DFT results

[DFT-r2SCAN] alpha-quartz SiO₂, C_Si–Ga_Si, charge -1, C1 symmetry, local vibrational mode: the 4th highest of 5, in a phonon gap: modal KE fraction (O neighbour, 1.41 Å from defect C) = 0.26, fraction of the mode's kinetic energy localized on the defect's C atom = 0.25, modal KE fraction (O neighbour, 1.42 Å from defect C) = 0.15, fraction of the mode's kinetic energy on a nearby Si atom (larger contribution of 2 such atoms) = 0.12, normalised kinetic energy distribution (KED) weight of the Si atom contributing less to the mode out of 2 nearby = 0.10, modal KE fraction (O neighbour, 1.33 Å from defect C) = 0.04
[CCSD(T)//ωB97X-D3(BJ)] H atom loss from gaseous LaH₂(OH) to form LaH(OH) (remark: not checked against measurements): bond strength (BDE, 0 K) = 2.85 eV
[RPBE on rescaled rev-vdW-DF2 geometries] Ti(0001) slab with a single O-for-Ti substitution at 2.2 Å depth, O moves off-site on relaxation (remark: the same calculation in rev-vdW-DF2 missed its lab check on pure metals; magnetic, but relaxed without spin; a whole plane shifted sideways, so it may depend on the slab's size; metastable, as a structure with a displaced host atom lies over 1 eV lower): E_sub (O from H₂O(g) − H₂(g), Ti to Ti(s)) = -0.60 eV, impurity segregation energy, E(this site) − E(same site type 4.5 Å deep) = 0.20 eV
[DFT (LDA)] an antiparallel bilayer of SnS2 on HfS2 in AbC BaC stacking, sites lettered from the bottom, anions in capitals, strained to a common lattice (remark: not checked against measurements): energy of the valence band top measured from the vacuum level above = -6.520 eV, vacuum-aligned CBM (top-side vacuum reference) = -5.574 eV
[PBE0-D3(BJ)/SMD//B3LYP-D4] the aqueous cleavage of the B-O bond of B(OH)2-OSi(OH)3 (a cluster model of borosilicate glass) by H3PO4, 2 further explicit waters, etchant at 1 mol/L, an alternative to the lowest path found, associative path (remark: this method missed its lab check): Δ‡G at 25 °C (greatest increase from the reactants or any preceding local minimum) = 61.6 kJ mol⁻¹
[harmonic transition-state theory on rev-vdW-DF2] MoO₂Br₂* → MoOBr₂* + O* on Mo(110) precovered with 10.7 H/nm², lateral cell area: 1.12 nm² (remark: this method missed its lab check on clean surfaces' barriers; it may split as it lands; the layer rearranges into a higher form than its reference, and a lower one may exist; may be too fast, as any rise to the separated fragments isn't counted): log10(kf/s⁻¹) at 200 °C = 7.9, log10(kf/s⁻¹) at 300 °C = 8.7, log10(kf/s⁻¹) at 400 °C = 9.3
[HSE06 + Boltzmann transport with a constant mean free path] CsCl-type LiPd (Pm-3m), r2SCAN structure (remark: the same calculation in r2SCAN missed its lab check): apparent carrier conc. n_Hall at 295 K (from magnitude of avg. RH) = 3.99 ×10²² cm⁻³, Hall-effect mobility at 295 K per nm of carrier mean free path = 1.44 cm2/V·s
[HSE06 on r²SCAN geometries] amorphous InGaZnO4 (cooled at 270 K/ps), In atom (neighbours O at 2.02, 2.08, 2.10, 2.27 and 2.35 Å; nearest metal In at 3.28 Å; 6.81 Å from the defect) at an O vacancy holding one H (charge 0; as H on metal; the missing O was bonded to 2 In and 1 Zn; nearest metals In at 1.8 Å, In at 2.0 Å, In at 2.6 Å, Ga at 3.2 Å and Ga at 3.3 Å) (remark: not checked against measurements; a learned potential made the glass; this method's Ga and In couplings were 30 to 70% too small in two measured radicals; the isotropic part lacks core polarization; this form is never the stable one in HSE06): ¹¹⁵In Fermi contact hyperfine coupling = 45.4 MHz, ¹¹⁵In A-tensor principal value (smallest by absolute value) = 44.0 MHz, ¹¹⁵In hyperfine coupling tensor principal component (intermediate in magnitude) = 44.1 MHz, strongest principal hyperfine coupling to the indium-115 nucleus = 48.1 MHz
[binary-encounter-Bethe (BEB) theory on Hartree-Fock orbitals with an ωB97M-V threshold] gaseous Mo(OAc)2, name: bis(acetato)molybdenum (remark: not checked against measurements; Hartree-Fock's electronic state may differ from DFT's): peak total electron-impact ionisation cross-section = 18.0 Å², electron impact energy at maximum σ_ion = 89 eV
[a collision-limit estimate on ωB97M-V//PBE0-D3(BJ)] gas-phase reaction Zn(NHMe)2 → Zn(NHMe) + NHMe (remark: not checked against measurements): maximum possible log10 k∞ at 200 °C, k∞ in s⁻¹ = -15.9, maximum possible log10 k∞ at 300 °C, k∞ in s⁻¹ = -9.8, maximum possible log10 k∞ at 400 °C, k∞ in s⁻¹ = -5.4
[CCSD(T)//ωB97X-D3(BJ)] gaseous SeO2(OH), name: hydroxodioxoselenium (remark: not checked against measurements): VIE = 11.29 eV, AIE = 10.21 eV, EA_v = 3.47 eV, EA (adiabatic) = 3.96 eV, vertical photodetachment energy of the anion = 4.25 eV
[ωB97M-V//ωB97X-D3(BJ)] gas-phase ion-pair formation e⁻ + TeCl(NEtMe) → Te(NEtMe)⁺ + Cl⁻ + e⁻ (remark: not checked against measurements; a ground state's spin is unsure; spin-contaminated): 0 K thermochemical threshold energy = 6.56 eV
[ωB97M-V//ωB97X-D3(BJ)] gas-phase dissociation AlMe(NHMe)⁺ → AlMe + NHMe⁺ (rearranged) (remark: not checked against measurements): 0 K dissociation energy = 2.28 eV
[PBEsol ΔSCF on r²SCAN+rVV10 geometries] (0001)-oriented wurtzite-phase ZnO, surface-hydroxylated to 5.6 bridging OH groups/nm², surface Zn atom (bonded to 3 O, and to F of the adsorbate; 1.2 Å below the adsorbate-free surface's top heavy atom) beside reacted HF (split into F (on Zn) and H (on O)), surface concentration Γ = 0.92 nm⁻² (remark: its lab check passed, but had no case like this; the slab has an unscreened polarization field; the slab's own field lowers the top's lines by roughly 0.2 eV against the substrate's; its calibration, in a metal, may not carry over; other products may be lower): Zn 2p3/2 binding energy (referenced to the vacuum level of the adsorbate-free surface, calibrated to one measured line) = 1024.23 eV
[transition-state theory on HSE06-D3(BJ)//r²SCAN+rVV10] amorphous Si2N2O with 1.7 NH2, 3.4 OH and 3.4 NH per nm², reaction O-H* + Hf(NEtMe)4 → O-Hf(NEtMe)3* + HNEtMe (Hf(NEtMe)4 = tetrakis(ethylmethylamido)hafnium), 1.18 nm² cell, gas at 10 Pa (remark: r2SCAN+rVV10 missed its lab check on sticking probabilities; an upper limit; crowded by its periodic images; its edge-sharing tetrahedra may be unusually reactive; no saddle was found; one patch of a glass that a learned potential made; the slab has a lower form): common logarithm of the net per-site reaction rate in s⁻¹ at 150 °C, competition from other reactions ignored = 4.1, common logarithm of the net per-site reaction rate in s⁻¹ at 250 °C, competition from other reactions ignored = 4.1, common logarithm of the net per-site reaction rate in s⁻¹ at 350 °C, competition from other reactions ignored = 4.0, common logarithm of the net per-site reaction rate in s⁻¹ at 450 °C, competition from other reactions ignored = 4.0
[HISS] V_O in a-In-Ga-Zn-O (In:Ga:Zn = 4:2:3), S2 (168-atom structural model) (remark: a learned potential made the glass; not checked against measurements): Ec − E(+2/0), lowest-energy site for each charge state = 0.14 eV
[transition-state theory on HSE06-D3(BJ)//r²SCAN+rVV10] Ge(100) 2×1 with both atoms of every dimer bearing one Br, etch step (*Ge)2(*GeBr)GeBr → the surface without it + GeBr2(g) (GeBr2 leaving, with its neighbour's Br), A = 1.28 nm² per surface cell (remark: r2SCAN+rVV10 missed its lab check on barriers; for the first to leave a perfect terrace; the products lie above the transition state): log10[k(25 °C)/s⁻¹] for crossing the barrier = -39.2, log10[k(250 °C)/s⁻¹] for crossing the barrier = -15.9, log10[k(600 °C)/s⁻¹] for crossing the barrier = -3.5
[r²SCAN+rVV10] substrate-free Hf₀.₅Zr₀.₅O₂ film with a thickness of 6 cation layers, cut parallel to the (100) plane of the polar Pca21 crystal, peroxo species formed by adding 1 O to each surface of a 26 Å² cell, c-axis polarization, Hf and Zr occupying alternate cation planes (remark: not checked against measurements; the k-mesh can miss a band edge): bulk-referenced electron affinity (positive polarization face) = 3.16 eV, depth of the bulk conduction band minimum below the vacuum level of the negative polar face = 3.34 eV
[r²SCAN+rVV10] anatase TiO₂ co-doped with 1 Bi and 1 Ta on Ti sites per 8 formula units, most stable configuration found, fully relaxed cell, P1 symmetry, ideal anatase axes with a ≤ b (remark: not checked against measurements; the cell is polar, so this may be a frozen ferroelectric's response; includes local shifts around the defects): ionic polarization calculated from formal charges = 5.9 μC/cm²
[RPBE//rev-vdW-DF2] the reaction RuH(PF3)4* → RuH(PF3)3* + PF3* on Ru/Si-terminated CsCl-type RuSi(110) (remark: no saddle was found on the path): proposed-path barrier height above the adsorbed initial state = 0.28 eV
[HSE06 on r²SCAN geometries] amorphous In-Ga-Zn-O (In:Ga:Zn = 1:3:6), H atom (neighbours Zn at 1.64 Å (which has 4 O), Zn at 1.69 Å (3 O); nearest O at 2.72 and 2.73 Å) at interstitial H (charge -1; as H on metal; nearest metals Zn at 1.6 Å, Zn at 1.7 Å, Zn at 2.7 Å, Zn at 3.0 Å and Zn at 3.0 Å) (remark: such values missed their lab check, which had only other elements; a learned potential made the glass; usually not the lowest form at this charge; the sign means little, as η is near 1): nuclear quadrupole coupling constant C_Q of ²H = 0.048 MHz, electric field gradient asymmetry parameter = 0.94
[r²SCAN+rVV10] (0001) surface of β-Si₃N₄ with NH₂ and NH coverages of 6.0 and 6.0 nm⁻², N atom (in C6H18HfN3; bonded to 2 C and Hf; accepting an H bond from N; one of 3 alike) of the adsorbed product of the step N-H* + HfCp(NMe2)3 → N-Hf(NMe2)3* + CpH, surface concentration Γ = 0.67 nm⁻² (remark: the product may have lower forms): smallest bonded N–C distance = 1.45 Å, longest N–C bond length = 1.46 Å, N–Hf bond length = 2.12 Å, length of the hydrogen bond accepted from nitrogen, measured between H and the acceptor = 2.14 Å, Δz above the uppermost heavy atom of the adsorbate-free surface = 2.4 Å
[optB88-vdW//rev-vdW-DF2] elementary step WCl₄* + * → WCl₃* + Cl* on W(110) (remark: the same calculation in rev-vdW-DF2 missed its lab check; further bonds break past the saddle): ETS − EIS, with the adsorbed reactant as initial state = 0.03 eV
[ωB97M-V with measured sublimation enthalpies] reaction Rh(acac)(cod)(g) + 41/6 Zn(C2H5)2(g) → Rh(s) + 41/6 Zn(g) + CH2CO(g) + 56/3 C2H4(g) + CO(g) + 16/3 H2(g), acac: acetylacetonate, cod: 1,5-cyclooctadiene (remark: this method missed its lab check): ΔHr at 298 K = 17.42 eV